a-SiO2 (4.1 OH/nm²), reaction [C2H3O2]* + Hf(NEtMe)4 → NEtMe* + [C2H3O2]Hf(NEtMe)3 (Hf(NEtMe)4 = tetrakis(ethylmethylamido)hafnium) at a full inhibitor layer of acetic acid (bound by AcOH + OH* → C2H3O2* + H2O; 3.4 per nm²), less one molecule per cell,, A = 1.45 nm², P = 10 Pa by transition-state theory on ωB97M-V//r2SCAN+rVV10 (remark: not checked against measurements; from a constrained structure, not a true saddle; one patch of a glass that a learned potential made; the slab has a lower form; with estimated vibrations) → log10 of the site-normalised net rate (s⁻¹) at 150 °C, parallel reactions not considered -2.3, log10 of the site-normalised net rate (s⁻¹) at 250 °C, parallel reactions not considered -3.4, log10 of the site-normalised net rate (s⁻¹) at 350 °C, parallel reactions not considered -4.1